DFT results

Compound & Space group & System & Method & Formation energy per atom [eV atom⁻¹] \\
\hline
GaIn5Se5Te & No. 8 & atomically thin sheet, 1 ML & PET-MAD-S 1.6+D3(BJ) (machine-learned potential) & -0.56 \\